First-principles data

Compound; Space group; Case; Theory; Remark; Transition level ε(−2/−1) measured from the VBM [eV]; Transition level ε(−2/−1) measured down from the CBM [eV]
alpha-Al2O3; R-3c; Bi on Al's site, net spin 1 μB at charge -1 and 0 μB at charge -2; r²SCAN; this method missed its lab check; 6.55; 0.60